Computed values

## Ca₂Mg₂TaNbN₆ [No. 1], (2+2) SL
HSE06 results
mean distance from Ta to its 5 nearest neighbours: 2.048 Å